Relaxed structures from a DFT study of Ge on Si's site near the interface of SiO2 on Si(001) (model 3)

They can include metastable forms and reference structures, such as a clean host or a free molecule. Learned potentials proposed many of the starting structures, and made any amorphous part.

A periodic cell (GeH6O69Si132, charge -2), relaxed in r2SCAN:
208
Lattice="10.8886 0 0 0 10.8886 0 0.5359 0.1607 30.0152" pbc="T T T"
O 2.781 8.187 0.19
O 8.333 2.751 0.3
Si 4.415 4.115 0.666
Si 1.63 7.101 0.666
Si 3.894 9.314 0.673
Si 1.317 1.329 0.781
Si 7.473 7.408 0.82
Si 9.151 9.133 0.806
Si 7.269 1.615 0.856
Si 9.456 3.804 0.896
Si 2.812 5.406 1.869
Si 2.831 0.043 2.024
Si 8.346 5.549 2.015
Si 0.085 8.227 2.027
Si 5.575 8.235 1.962
Si 5.681 2.805 2.112
Si 0.042 2.622 2.229
Si 8.302 10.868 2.15
Si 4.218 6.778 3.28
Si 4.231 1.405 3.372
Si 1.496 4.09 3.362
Si 6.996 4.198 3.446
Si 9.717 6.815 3.438
Si 1.457 9.58 3.4
Si 6.835 9.583 3.447
Si 9.626 1.282 3.579
Si 2.86 2.752 4.723
Si 5.557 5.499 4.745
Si 2.859 8.161 4.655
Si 8.274 8.191 4.712
Si 5.532 0.059 4.794
Si 8.29 2.763 4.789
Si 0.172 5.44 4.763
Si 0.145 10.86 4.855
Si 1.508 1.391 6.122
Si 6.917 1.413 6.137
Si 4.213 4.114 6.097
Si 9.685 4.088 6.127
Si 1.53 6.825 6.088
Si 6.931 6.85 6.11
Si 4.174 9.528 6.085
Si 9.624 9.507 6.139
Si 8.301 5.457 7.432
Si 5.559 8.207 7.449
Si 11.019 8.153 7.437
Si 2.841 10.893 7.449
Si 0.14 2.73 7.477
Si 5.561 2.768 7.461
Si 2.868 5.47 7.457
Si 8.285 10.915 7.459
Si 4.2 1.388 8.787
Si 9.649 1.375 8.837
Si 1.509 4.094 8.814
Si 6.948 4.108 8.813
Si 4.22 6.837 8.83
Si 9.668 6.797 8.8
Si 1.47 9.532 8.801
Si 6.911 9.568 8.82
Si 5.542 0.062 10.146
Si 11.025 5.434 10.145
Si 8.289 8.167 10.103
Si 2.872 2.738 10.156
Si 8.287 2.746 10.179
Si 5.598 5.467 10.159
Si 2.836 8.199 10.16
Si 11.012 10.883 10.163
Si 1.514 1.363 11.497
Si 6.874 1.416 11.536
Si 4.247 4.097 11.518
Si 9.675 4.098 11.531
Si 1.501 6.782 11.504
Si 6.964 6.827 11.516
Si 9.621 9.503 11.481
Si 4.181 9.605 11.505
Si 11.056 2.717 12.827
Si 10.957 8.098 12.799
Si 5.574 8.235 12.776
Si 8.215 10.854 12.778
Si 2.91 5.458 12.857
Si 8.32 5.463 12.889
Si 2.844 10.936 12.919
Si 5.557 2.787 12.959
Si 9.601 1.319 14.041
Si 1.425 9.445 14.099
Si 1.567 4.059 14.19
Si 4.276 6.907 14.17
Si 6.88 9.536 14.219
Si 6.97 4.168 14.314
Si 9.662 6.8 14.298
Si 4.193 1.424 14.351
Si 10.875 10.752 15.35
Si 8.376 2.681 15.494
Si 11.104 5.398 15.546
Si 2.812 8.187 15.484
Si 5.757 5.767 15.608
Si 8.254 8.2 15.599
Si 5.578 10.914 15.636
Si 3.042 2.985 15.719
O 1.056 0.863 16.104
Si 10.107 3.657 16.739
Si 4.212 4.642 16.825
Si 1.789 6.57 16.846
Si 7.263 1.156 16.884
Si 4.005 9.638 16.857
Si 9.39 9.76 16.862
Si 0.816 2.022 17.204
O 2.333 2.615 17.22
Si 6.905 7.134 17.213
O 3.011 5.62 17.403
O 8.341 10.913 17.416
H 3.107 10.561 17.608
O 5 4.016 18.117
H 9.719 4.031 18.114
O 6.737 1.989 18.198
O 1.069 7.212 18.168
O 9.979 9.003 18.208
Si 5.38 8.536 18.346
O 11.201 1.263 18.551
Si 6.297 3.404 18.842
O 7.547 4.447 18.878
O 9.551 6.437 18.922
Si 10.607 7.678 18.905
Si 7.971 6.019 19.076
O 6.003 9.805 19.229
O 4.766 7.521 19.507
Si 10.907 1.239 20.126
O 5.831 3.122 20.356
O 11.034 8.11 20.413
O 9.315 1.169 20.49
O 4.661 0.779 20.729
O 0.644 2.586 20.737
O 7.709 6.301 20.679
Si 5.652 10.392 20.698
O 0.682 10.762 20.72
O 3.244 2.943 21.001
Si 4.567 7.663 21.109
Si 4.714 2.33 21.2
O 1.594 4.948 21.442
Si 10.92 9.417 21.353
O 7.026 10.891 21.372
O 3.047 7.245 21.474
O 4.916 9.197 21.525
Si 8.591 0.235 21.61
Si 1.786 3.327 21.593
O 9.338 9.687 21.61
O 5.524 6.682 21.96
Si 7.013 6.085 22.127
Si 2.352 6.065 22.333
O 6.965 4.528 22.598
O 5.203 2.498 22.741
O 0.776 9.152 22.755
O 8.774 0.928 23.052
O 1.57 2.806 23.106
O 3.497 5.247 23.133
O 7.747 6.908 23.315
O 1.381 6.704 23.448
Si 6.197 3.475 23.572
H 2.01 3.24 23.844
Si 0.671 8.067 23.943
O 10.032 7.713 24.235
O 7.218 2.543 24.404
Si 8.105 1.193 24.492
O 5.344 4.322 24.657
Si 3.939 5.11 24.674
Si 8.594 7.173 24.667
O 7.195 10.789 24.904
O 2.749 4.218 25.334
O 4.089 6.564 25.347
O 1.342 8.659 25.268
O 9.32 1.446 25.525
O 8.74 5.789 25.508
O 7.936 8.324 25.598
O 5.424 8.851 25.718
Si 6.897 9.53 25.895
H 2.824 10.617 25.863
O 0.739 2.725 26.171
Si 4.539 7.682 26.437
Si 2.126 9.461 26.437
Si 2.011 3.606 26.643
Si 10.143 2.247 26.662
O 9.325 3.611 27.001
Si 8.949 5.192 27.007
O 3.222 8.404 27.036
O 3.08 2.661 27.392
O 5.203 4.251 27.412
O 7.04 10.091 27.408
O 1.074 9.979 27.545
O 5.393 1.543 27.591
O 1.594 4.84 27.582
O 5.396 6.901 27.573
O 10.148 6.036 27.723
O 7.562 5.378 27.801
O 10.343 1.201 27.881
Si 4.564 2.871 28.005
Si 5.991 5.493 28.128
Ge 6.151 0.241 28.488
Si 0.55 5.551 28.598
Si 11.044 10.803 28.604
O 9.958 9.787 29.243
O 1.343 6.749 29.328
O 4.951 10.16 29.273
H 7.729 7.304 29.401
O 7.288 0.994 29.525
O 4.506 3.09 29.603
O 10.908 4.448 29.636
O 5.76 5.373 29.726
O 1.044 0.423 29.838
H 2.418 2.487 29.882

A periodic cell (GeH6O69Si132), relaxed in r2SCAN:
208
Lattice="10.8886 0 0 0 10.8886 0 0.5359 0.1607 30.0152" pbc="T T T"
O 8.269 2.715 0.228
Si 4.196 9.127 0.31
Si 1.731 7.095 0.525
Si 4.404 4.054 0.626
Si 7.529 7.383 0.741
Si 9.211 9.125 0.738
Si 1.184 1.484 0.753
Si 7.224 1.542 0.773
Si 9.368 3.801 0.812
O 3.604 10.511 0.883
Si 2.83 5.401 1.817
Si 0.183 8.243 1.928
Si 5.651 8.167 1.91
Si 8.341 5.55 1.974
Si 2.72 0.342 2.078
Si 5.698 2.791 2.084
Si 8.331 10.863 2.092
Si 10.817 2.707 2.234
Si 4.221 6.777 3.23
Si 1.469 4.133 3.322
Si 9.761 6.839 3.348
Si 1.48 9.637 3.335
Si 4.234 1.509 3.425
Si 6.994 4.204 3.409
Si 6.842 9.603 3.379
Si 9.599 1.286 3.561
Si 2.875 8.199 4.612
Si 2.834 2.829 4.749
Si 0.167 5.483 4.745
Si 5.56 5.511 4.72
Si 8.292 8.205 4.665
Si 5.535 0.071 4.766
Si 8.277 2.772 4.789
Si 0.151 10.883 4.827
Si 1.503 1.413 6.111
Si 6.906 1.421 6.13
Si 9.687 4.11 6.105
Si 4.209 4.165 6.107
Si 1.534 6.866 6.059
Si 6.944 6.86 6.071
Si 4.186 9.545 6.065
Si 9.63 9.528 6.111
Si 8.298 5.472 7.43
Si 0.132 8.177 7.436
Si 5.572 8.215 7.437
Si 2.844 10.911 7.444
Si 8.288 0.041 7.461
Si 0.137 2.749 7.48
Si 5.55 2.78 7.467
Si 2.862 5.518 7.468
Si 4.196 1.399 8.796
Si 9.652 1.389 8.841
Si 1.51 4.115 8.813
Si 6.944 4.121 8.815
Si 9.671 6.81 8.796
Si 4.23 6.861 8.838
Si 1.473 9.553 8.805
Si 6.915 9.576 8.816
Si 8.289 8.174 10.124
Si 5.545 0.065 10.163
Si 2.867 2.752 10.178
Si 8.285 2.756 10.2
Si 11.023 5.447 10.164
Si 5.595 5.477 10.182
Si 2.841 8.216 10.184
Si 11.016 10.9 10.186
Si 1.514 1.375 11.528
Si 4.246 4.106 11.546
Si 1.502 6.791 11.521
Si 6.965 6.832 11.539
Si 9.624 9.513 11.5
Si 4.19 9.611 11.535
Si 6.876 1.416 11.554
Si 9.676 4.106 11.555
Si 10.958 8.099 12.835
Si 5.578 8.235 12.821
Si 8.212 10.857 12.817
Si 11.052 2.721 12.874
Si 2.903 5.464 12.898
Si 8.32 5.466 12.93
Si 5.561 2.786 12.996
Si 2.846 10.943 12.959
Si 9.594 1.321 14.085
Si 1.429 9.445 14.133
Si 1.562 4.064 14.238
Si 4.279 6.9 14.209
Si 9.666 6.799 14.339
Si 6.888 9.532 14.261
Si 4.201 1.42 14.394
Si 6.97 4.165 14.353
Si 10.882 10.753 15.398
Si 2.812 8.182 15.524
Si 8.374 2.681 15.551
Si 11.098 5.391 15.604
Si 8.266 8.2 15.648
Si 5.759 5.759 15.654
Si 5.578 10.903 15.683
Si 3.041 2.977 15.773
O 1.071 0.885 16.101
Si 10.114 3.642 16.802
Si 7.259 1.146 16.936
Si 4.213 4.633 16.878
Si 1.789 6.569 16.894
Si 4.004 9.628 16.9
Si 9.404 9.758 16.924
Si 6.917 7.122 17.248
Si 0.822 1.996 17.255
O 2.334 2.604 17.266
O 3.012 5.618 17.435
O 8.344 10.908 17.449
H 3.099 10.557 17.634
O 6.723 1.976 18.235
O 5.001 4.007 18.156
H 9.723 4.017 18.172
O 1.072 7.22 18.202
O 9.981 8.992 18.259
Si 5.383 8.517 18.382
O 11.192 1.179 18.555
Si 6.293 3.39 18.893
O 7.548 4.428 18.889
O 9.558 6.419 18.93
Si 10.611 7.663 18.959
Si 7.983 5.994 19.11
O 5.996 9.788 19.246
O 4.78 7.477 19.513
Si 10.913 1.175 20.145
O 5.829 3.107 20.399
O 9.325 1.099 20.512
O 11.036 8.075 20.464
O 0.653 2.544 20.696
O 7.718 6.275 20.699
Si 5.66 10.349 20.737
O 4.69 0.75 20.777
O 0.708 10.716 20.75
O 3.245 2.892 21.027
Si 4.569 7.608 21.121
Si 4.719 2.301 21.249
O 1.575 4.9 21.417
Si 10.955 9.381 21.417
O 7.05 10.802 21.398
O 3.049 7.18 21.458
O 4.911 9.144 21.533
Si 1.773 3.281 21.586
Si 8.604 0.184 21.654
O 9.381 9.654 21.7
O 5.523 6.618 21.962
Si 7.019 6.044 22.149
Si 2.356 5.997 22.314
O 7.002 4.487 22.621
O 5.215 2.48 22.784
O 0.842 9.103 22.8
O 8.744 0.918 23.076
O 1.514 2.755 23.088
O 3.496 5.136 23.082
O 7.735 6.896 23.321
O 1.432 6.64 23.465
Si 6.224 3.45 23.608
H 1.974 3.153 23.834
Si 0.708 7.992 23.966
O 10.065 7.619 24.192
Si 8.092 1.148 24.53
O 7.212 2.507 24.468
Si 3.934 5.056 24.626
O 5.376 4.341 24.668
Si 8.619 7.129 24.652
O 7.199 10.74 24.956
O 2.792 4.141 25.328
O 4.007 6.538 25.253
O 1.327 8.556 25.334
O 9.33 1.385 25.542
O 8.735 5.729 25.477
O 8.022 8.29 25.605
O 5.494 8.71 25.688
H 2.852 10.532 25.763
Si 6.936 9.449 25.921
O 0.763 2.677 26.115
Si 4.555 7.572 26.369
Si 2.181 9.404 26.416
Si 10.177 2.209 26.632
Si 2.036 3.534 26.621
O 9.374 3.574 26.991
Si 8.967 5.144 26.968
O 3.302 8.373 27.028
O 3.062 2.578 27.408
O 5.342 3.934 27.449
O 5.343 6.663 27.469
O 7.03 9.947 27.452
O 1.604 4.766 27.568
O 1.208 9.983 27.579
O 10.161 6.014 27.675
O 5.169 1.184 27.806
O 7.59 5.306 27.792
O 10.418 1.195 27.876
Si 4.54 2.642 28.07
Si 6.005 5.297 28.059
Si 0.557 5.517 28.538
Si 11.123 10.803 28.581
Ge 5.995 10.728 28.66
O 10.026 9.773 29.194
O 1.373 6.718 29.261
H 7.741 7.278 29.335
O 7.16 0.85 29.549
O 10.878 4.46 29.615
O 4.421 3.005 29.653
O 5.748 5.279 29.669
H 2.223 2.651 29.827
O 1.059 0.434 29.872
O 3.493 8.257 29.999

A periodic cell (GeH6O69Si132, charge -1, net moment 1 μB), relaxed in r2SCAN:
208
Lattice="10.8886 0 0 0 10.8886 0 0.5359 0.1607 30.0152" pbc="T T T"
O 2.782 8.189 0.186
O 8.331 2.753 0.293
Si 4.411 4.117 0.645
Si 1.628 7.101 0.644
Si 3.895 9.319 0.652
Si 1.309 1.322 0.759
Si 7.267 1.613 0.834
Si 7.467 7.406 0.793
Si 9.149 9.132 0.781
Si 9.456 3.809 0.875
Si 2.811 5.408 1.857
Si 5.576 8.234 1.946
Si 2.829 0.046 2.009
Si 8.339 5.551 1.999
Si 0.085 8.226 2.01
Si 5.678 2.804 2.094
Si 8.304 10.87 2.134
Si 0.046 2.63 2.213
Si 4.218 6.778 3.267
Si 4.231 1.405 3.358
Si 1.496 4.096 3.351
Si 6.993 4.196 3.429
Si 9.715 6.815 3.421
Si 1.456 9.582 3.384
Si 6.837 9.583 3.43
Si 9.631 1.285 3.559
Si 2.857 8.164 4.648
Si 2.86 2.754 4.716
Si 5.557 5.497 4.736
Si 8.274 8.19 4.709
Si 5.534 0.059 4.784
Si 8.292 2.761 4.78
Si 0.169 5.446 4.756
Si 0.146 10.863 4.845
Si 1.508 1.392 6.114
Si 6.917 1.412 6.128
Si 4.213 4.115 6.09
Si 9.685 4.091 6.119
Si 1.527 6.829 6.082
Si 6.929 6.846 6.102
Si 4.175 9.531 6.077
Si 9.626 9.511 6.131
Si 8.299 5.459 7.432
Si 5.559 8.205 7.446
Si 11.019 8.157 7.438
Si 2.841 10.896 7.447
Si 0.141 2.731 7.475
Si 5.562 2.767 7.46
Si 2.867 5.472 7.455
Si 8.286 10.916 7.459
Si 4.201 1.388 8.787
Si 9.652 1.376 8.836
Si 1.509 4.096 8.812
Si 6.947 4.109 8.813
Si 4.221 6.836 8.828
Si 9.668 6.799 8.798
Si 1.471 9.536 8.802
Si 6.911 9.567 8.816
Si 11.025 5.436 10.15
Si 8.288 8.167 10.11
Si 5.544 0.06 10.151
Si 2.872 2.739 10.162
Si 8.289 2.747 10.184
Si 5.597 5.468 10.166
Si 2.838 8.199 10.166
Si 11.015 10.887 10.17
Si 1.515 1.365 11.507
Si 6.876 1.413 11.54
Si 4.247 4.099 11.527
Si 9.676 4.099 11.538
Si 1.501 6.783 11.508
Si 6.964 6.827 11.523
Si 9.622 9.506 11.485
Si 4.186 9.603 11.512
Si 11.056 2.719 12.845
Si 10.958 8.098 12.813
Si 5.577 8.234 12.794
Si 8.215 10.855 12.793
Si 2.908 5.461 12.872
Si 8.322 5.464 12.903
Si 2.847 10.936 12.932
Si 5.561 2.787 12.972
Si 9.598 1.322 14.056
Si 1.428 9.445 14.111
Si 1.564 4.064 14.208
Si 4.278 6.905 14.185
Si 6.884 9.535 14.234
Si 6.97 4.169 14.328
Si 9.664 6.801 14.313
Si 4.199 1.423 14.364
Si 10.88 10.756 15.369
Si 8.376 2.685 15.517
Si 2.813 8.187 15.502
Si 11.103 5.4 15.57
Si 5.76 5.768 15.628
Si 8.26 8.203 15.619
Si 3.045 2.986 15.737
Si 5.58 10.912 15.655
O 1.065 0.876 16.099
Si 10.111 3.655 16.764
Si 4.214 4.64 16.845
Si 7.263 1.155 16.905
Si 1.79 6.572 16.868
Si 4.005 9.64 16.873
Si 9.397 9.763 16.885
Si 0.822 2.018 17.221
O 2.337 2.615 17.235
Si 6.909 7.137 17.227
O 3.013 5.62 17.415
O 8.345 10.915 17.427
H 3.103 10.568 17.614
O 5.002 4.012 18.129
H 9.724 4.027 18.138
O 6.736 1.988 18.213
O 1.072 7.216 18.186
O 9.984 9.002 18.223
Si 5.382 8.54 18.362
O 11.201 1.24 18.55
Si 6.299 3.404 18.861
O 7.55 4.447 18.877
O 9.554 6.436 18.925
Si 10.61 7.677 18.927
Si 7.976 6.016 19.089
O 6.004 9.81 19.234
O 4.768 7.519 19.511
Si 10.911 1.231 20.131
O 5.835 3.125 20.372
O 11.032 8.108 20.432
O 9.319 1.163 20.488
O 4.665 0.781 20.735
O 0.65 2.587 20.717
O 7.708 6.3 20.684
Si 5.654 10.394 20.708
O 0.688 10.759 20.729
O 3.247 2.944 21.001
Si 4.565 7.661 21.115
Si 4.714 2.33 21.212
O 1.593 4.948 21.431
Si 10.925 9.419 21.371
O 7.031 10.889 21.377
O 3.043 7.246 21.471
O 4.917 9.195 21.527
Si 8.594 0.237 21.616
Si 1.784 3.328 21.585
O 9.344 9.691 21.628
O 5.521 6.676 21.96
Si 7.01 6.082 22.132
Si 2.349 6.063 22.328
O 6.967 4.526 22.602
O 5.202 2.498 22.752
O 0.785 9.153 22.77
O 8.774 0.945 23.051
O 1.557 2.804 23.094
O 3.497 5.244 23.124
O 7.741 6.912 23.315
O 1.382 6.698 23.448
Si 6.198 3.476 23.579
H 2.005 3.228 23.833
Si 0.672 8.058 23.949
O 10.032 7.704 24.231
O 7.216 2.547 24.417
Si 8.103 1.196 24.492
O 5.345 4.331 24.659
Si 3.936 5.111 24.665
Si 8.593 7.17 24.663
O 7.193 10.789 24.894
O 2.749 4.213 25.323
O 4.078 6.564 25.343
O 1.335 8.641 25.282
O 9.315 1.437 25.532
O 8.732 5.784 25.503
O 7.939 8.322 25.597
O 5.424 8.849 25.703
H 2.816 10.613 25.845
Si 6.898 9.526 25.88
O 0.736 2.723 26.162
Si 4.539 7.683 26.425
Si 2.128 9.458 26.432
Si 2.009 3.603 26.628
Si 10.142 2.246 26.657
O 9.327 3.609 27.004
Si 8.945 5.189 26.999
O 3.23 8.412 27.038
O 3.075 2.659 27.385
O 5.197 4.254 27.406
O 7.039 10.086 27.397
O 5.395 1.549 27.58
O 1.595 4.839 27.57
O 5.4 6.905 27.562
O 1.086 9.983 27.551
O 10.141 6.038 27.717
O 7.562 5.373 27.803
O 10.349 1.206 27.884
Si 4.558 2.873 27.992
Si 5.989 5.496 28.113
Ge 6.15 0.243 28.463
Si 0.549 5.553 28.576
Si 11.04 10.799 28.594
O 9.947 9.777 29.221
O 1.341 6.751 29.313
O 4.95 10.17 29.262
H 7.729 7.307 29.374
O 7.286 0.985 29.514
O 4.497 3.09 29.593
O 10.914 4.453 29.626
O 5.754 5.379 29.716
H 2.405 2.461 29.839
O 1.013 0.4 29.86

A periodic cell (GeH6O69Si132), relaxed in r2SCAN:
208
Lattice="10.8886 0 0 0 10.8886 0 0.5359 0.1607 30.0152" pbc="T T T"
O 8.31 2.655 0.216
Si 3.741 9.564 0.299
Si 1.642 7.175 0.527
Si 4.4 4.132 0.621
Si 1.265 1.355 0.713
Si 7.191 1.539 0.743
Si 9.184 9.104 0.736
Si 9.449 3.707 0.787
Si 7.621 7.28 0.791
O 5.113 8.94 0.863
Si 2.837 5.478 1.799
Si 2.822 0.118 1.927
Si 5.703 2.815 2.049
Si 8.435 5.447 1.986
Si 0.128 8.233 1.969
Si 5.844 8.077 2.066
Si 8.301 10.843 2.073
Si 0.042 2.629 2.19
Si 4.279 1.401 3.302
Si 1.522 4.118 3.287
Si 4.264 6.761 3.256
Si 1.514 9.581 3.32
Si 7.027 4.164 3.408
Si 9.787 6.782 3.382
Si 9.64 1.252 3.51
Si 6.954 9.557 3.488
Si 2.907 8.171 4.624
Si 2.89 2.749 4.662
Si 0.22 5.433 4.748
Si 5.602 5.472 4.726
Si 8.372 8.147 4.736
Si 5.571 0.044 4.759
Si 8.322 2.729 4.766
Si 0.189 10.854 4.797
Si 1.537 1.39 6.075
Si 6.945 1.393 6.118
Si 4.247 4.092 6.069
Si 9.716 4.077 6.096
Si 1.575 6.827 6.063
Si 6.97 6.824 6.093
Si 4.215 9.528 6.064
Si 9.706 9.497 6.129
Si 8.332 5.437 7.435
Si 2.905 5.46 7.445
Si 5.596 8.192 7.439
Si 2.869 10.895 7.433
Si 8.325 10.896 7.45
Si 0.172 2.719 7.463
Si 5.592 2.748 7.461
Si 0.188 8.144 7.453
Si 4.226 1.376 8.787
Si 9.683 1.363 8.83
Si 1.537 4.087 8.804
Si 6.973 4.094 8.818
Si 4.256 6.823 8.825
Si 9.701 6.785 8.796
Si 1.515 9.532 8.81
Si 6.945 9.552 8.811
Si 8.315 8.151 10.121
Si 2.895 2.73 10.171
Si 8.315 2.729 10.196
Si 11.053 5.423 10.16
Si 5.624 5.456 10.18
Si 2.874 8.186 10.181
Si 5.572 10.931 10.156
Si 11.043 10.878 10.181
Si 1.537 1.358 11.522
Si 4.266 4.091 11.54
Si 1.522 6.774 11.521
Si 6.986 6.816 11.538
Si 9.645 9.497 11.494
Si 4.217 9.589 11.531
Si 6.897 1.398 11.551
Si 9.699 4.088 11.551
Si 10.975 8.087 12.833
Si 5.6 8.219 12.823
Si 8.231 10.84 12.812
Si 11.076 2.707 12.87
Si 2.924 5.449 12.897
Si 8.341 5.452 12.926
Si 5.578 2.774 12.991
Si 2.868 10.925 12.953
Si 9.61 1.312 14.074
Si 1.443 9.437 14.131
Si 1.578 4.054 14.238
Si 4.293 6.891 14.211
Si 6.981 4.16 14.349
Si 9.676 6.794 14.337
Si 6.903 9.524 14.262
Si 4.213 1.414 14.391
Si 10.891 10.747 15.392
Si 8.387 2.674 15.537
Si 2.821 8.174 15.525
Si 11.113 5.391 15.595
Si 5.769 5.753 15.66
Si 8.269 8.189 15.654
Si 5.593 10.902 15.679
Si 3.048 2.967 15.781
O 1.067 0.883 16.107
Si 10.114 3.651 16.788
Si 7.273 1.149 16.932
Si 4.221 4.626 16.88
Si 1.795 6.563 16.902
Si 4.007 9.636 16.887
Si 9.409 9.754 16.915
Si 0.811 2.002 17.251
O 2.33 2.598 17.271
Si 6.91 7.129 17.265
O 3.02 5.611 17.436
O 8.352 10.905 17.445
H 3.097 10.572 17.605
O 6.752 1.993 18.229
O 5.016 4.009 18.159
H 9.709 4.034 18.152
O 1.071 7.203 18.212
O 9.993 8.993 18.246
Si 5.366 8.535 18.388
O 11.142 1.201 18.545
Si 6.31 3.398 18.899
O 7.555 4.447 18.922
O 9.551 6.433 18.961
Si 10.612 7.669 18.964
Si 7.974 6.017 19.141
O 5.974 9.813 19.249
O 4.736 7.513 19.52
Si 10.879 1.224 20.139
O 5.838 3.102 20.398
O 9.298 1.172 20.545
O 11.033 8.109 20.462
O 0.642 2.596 20.654
O 7.694 6.32 20.726
Si 5.625 10.389 20.731
O 0.671 10.763 20.74
O 4.638 0.778 20.763
O 3.234 2.96 20.981
Si 4.524 7.652 21.128
Si 4.69 2.331 21.229
O 1.552 4.952 21.385
Si 10.913 9.427 21.395
O 7.007 10.873 21.387
Si 1.76 3.334 21.547
O 2.997 7.253 21.475
O 4.887 9.184 21.537
O 9.33 9.689 21.642
Si 8.564 0.227 21.657
O 5.473 6.652 21.96
Si 6.972 6.095 22.168
Si 2.284 6.062 22.307
O 6.955 4.534 22.627
O 5.157 2.52 22.771
O 0.769 9.168 22.797
O 1.508 2.794 23.044
O 8.696 0.898 23.112
O 3.423 5.232 23.104
O 1.286 6.681 23.412
O 7.655 6.951 23.36
Si 6.164 3.491 23.597
H 1.968 3.184 23.795
Si 0.613 8.047 23.948
O 9.958 7.755 24.225
O 7.156 2.545 24.446
Si 8.02 1.179 24.548
Si 3.863 5.088 24.642
O 5.306 4.377 24.651
Si 8.531 7.216 24.696
O 7.11 10.796 25.007
O 2.716 4.129 25.282
O 3.912 6.534 25.347
O 1.29 8.573 25.301
O 8.711 5.811 25.501
O 9.242 1.428 25.573
O 5.371 8.754 25.577
O 7.896 8.345 25.673
H 2.747 10.609 25.716
Si 6.78 9.502 25.943
O 0.668 2.71 26.135
Si 4.466 7.659 26.368
Si 2.095 9.471 26.373
Si 1.932 3.602 26.593
Si 10.084 2.253 26.663
O 9.292 3.63 27.011
Si 8.888 5.203 26.99
O 3.228 8.482 27.021
O 2.95 2.695 27.448
O 5.129 4.209 27.403
O 1.498 4.894 27.453
O 5.311 6.874 27.517
O 1.091 10.039 27.51
O 6.703 9.972 27.491
O 5.216 1.482 27.631
O 7.487 5.367 27.761
O 10.047 6.06 27.765
O 10.317 1.231 27.907
Si 4.46 2.849 28.008
Si 5.917 5.473 28.066
Si 11.383 5.549 28.532
Si 11.027 10.812 28.562
Ge 5.741 10.97 28.612
O 9.963 9.752 29.182
O 1.309 6.734 29.278
H 7.693 7.235 29.417
O 7.04 0.894 29.533
O 4.426 3.102 29.617
O 10.917 4.401 29.568
O 5.719 5.387 29.68
H 2.326 2.494 29.779
O 0.998 0.385 29.851
O 3.227 8.506 29.977
